Calculated properties

formula & symmetry & system & method & density of states within about 0.4 eV of the Fermi level [states/eV per atom] \\
\hline
Au2Zn2Al & No. 13 & substitutional silicon impurity at the aluminum site (Si_Al), 1 in 6 & DFT-HSE06 & 0.250 \\
Ca2MgPt4Ge3 & No. 21 & neutral calcium vacancy defect (Vac_Ca), 30-atom cell & DFT-HSE06 & 0.387 \\
Ca2AuCu & P4/mmm & neutral Au vacancy, 32-atom cell & BEEF-vdW & 0.666 \\
Sc3HfC2S2 & No. 156 & substitutional selenium impurity at the sulfur site (Se_S) (next to 3 Hf and 3 Sc), 1 in 8 & DFT-HSE06 & 0.219 \\